When Ba2PbBi2 [Ibam, #72] is calculated with GGA-PBEsol, the ΔHf is -0.64 eV atom⁻¹.
When BaCu2TiS4 [I222, #23] is calculated with AM05, the electron effective mass is 0.90 m0.
When Au2SiSe2S [Cmc21, #36] is calculated with MACE-MPA-0 (machine-learned potential) (remark: doubtful: it relaxed to a cell whose proportions differ from the given one's by over 8%), the softest optical mode frequency at q = 0 (negative if unstable) is 26.00 cm^-1.
We ran HSE on TiMo6 [Fmmm, #69] and found that its computed bandgap energy is 0.00 eV.